First-principles data

- Fe-Co-Al compound Fe₂Co₂Al (R3̄m), (101̄1) facet, slab thickness = 9.9 Å: r2SCAN meta-GGA surface energy 2.79 J/m²
- Nb-V compound Nb₅V (C2/m), (110) facet, slab thickness = 12.2 Å: HSE06 hybrid DFT (remark: doubtful: it includes the strain energy of another functional's geometry) surface energy 2.44 J/m²
- (001)-oriented BaTeO₄ surface (P2₁/c), slab thickness = 13.5 Å: r2SCAN meta-GGA surface energy 0.50 J/m²
- SrPd2Si2 (I4/mmm), (100) surface, 10.7 Å film: r2SCAN meta-GGA surface energy 1.08 J/m²